First-principles data

gas-phase dissociative ionization e⁻ + In(SiMe3)Cl2 → InCl2⁺ + SiMe3 + 2 e⁻ by PBE0-D3(BJ)//ωB97X-D3(BJ) (remark: not checked against measurements) => reaction threshold energy from thermochemistry at 0 K 10.90 eV